DFT results

ferroelectric orthorhombic hafnia, N dopant on an O site next to a N dopant on an O site, charge -1, spin 1/2, on the O site with 3 Hf at a mean 2.10 Å and the O site with 4 Hf at a mean 2.18 Å, about C1 symmetry, nucleus: Hf with 6 O at 2.02 to 2.24 Å and 1 N at 2.17 Å, 2.17 Å from the atom with the most spin; DD-PBE0 on HSE06 geometries (remark: this charge is never the stable one; the electron may be partly the host's own; the isotropic part lacks core polarization); isotropic hyperfine coupling constant of ¹⁷⁷Hf -18.4 MHz; ¹⁷⁷Hf anisotropic hyperfine parameter b (A∥ = a + 2b) -0.67 MHz
HfSiO4 (hafnium silicate) [I41/amd], La dopant on a Hf site next to an O vacancy, charge +2, spin 1/2, about C1 symmetry, nucleus: Hf with 8 O at 2.04 to 2.29 Å, 2.1 Å from the atom with the most spin; HSE06 (remark: the defect's images may have set the spin's place; the isotropic part lacks core polarization); isotropic hyperfine coupling constant of ¹⁷⁷Hf -18.1 MHz; ¹⁷⁷Hf anisotropic hyperfine parameter b (A∥ = a + 2b) -0.61 MHz
ordered Hf0.5Zr0.5O2 [Pc], F dopant on an O site next to a W dopant on a Hf site, polar orthorhombic phase, Hf and Zr in alternate (001) planes, charge +1, spin 1, on the O site with 2 Hf and 1 Zr at a mean 2.11 Å, about C1 symmetry, nucleus: Hf with 7 O at 2.03 to 2.24 Å, 3.42 Å from the atom with the most spin; DD-PBE0 on HSE06 geometries (remark: hardly checked against measurements for such a metal; the isotropic part lacks core polarization); isotropic hyperfine coupling constant of ¹⁷⁷Hf 9.49 MHz; ¹⁷⁷Hf anisotropic hyperfine parameter b (A∥ = a + 2b) 0.45 MHz
hexagonal La2O3 [P-3m1], F on O's site next to Hf on La's site, charge -1, spin 1/2, on the O site with 6 La at a mean 2.73 Å, about C1 symmetry, nucleus: Hf with 5 O at 2.04 to 2.13 Å, part of the defect, 4.2 Å from the atom with the most spin; PBEsol on HSE06 geometries (remark: the cell is far too small for this state; the isotropic part lacks core polarization); isotropic hyperfine coupling constant of ¹⁷⁷Hf 1.58 MHz; ¹⁷⁷Hf anisotropic hyperfine parameter b (A∥ = a + 2b) 1.32 MHz
β-Si3N4 [P63/m], Hf on Si's site next to Hf on Si's site, charge -1, spin 1/2, about C1 symmetry, nucleus: Hf with 5 N at 1.98 to 2.79 Å, part of the defect and with the most spin, mean of 2 alike; DD-PBE0 on HSE06 geometries (remark: hardly checked against measurements for such a metal; the orbital term is left out, and may be large; the isotropic part lacks core polarization); isotropic hyperfine coupling constant of ¹⁷⁷Hf 37.4 MHz; ¹⁷⁷Hf anisotropic hyperfine parameter b (A∥ = a + 2b) 16.5 MHz
wurtzite aluminum nitride, Hf dopant on an Al site next to an O dopant on a N site, charge -1, spin 1/2, about Cs symmetry, nucleus: Hf with 1 O at 2.08 Å and 4 N at 2.09 to 2.84 Å, part of the defect and with the most spin; r2SCAN on HSE06 geometries (remark: hardly checked against measurements for such a metal; the orbital term is left out, and may be large; the isotropic part lacks core polarization); isotropic hyperfine coupling constant of ¹⁷⁷Hf 25.2 MHz; ¹⁷⁷Hf anisotropic hyperfine parameter b (A∥ = a + 2b) -10.3 MHz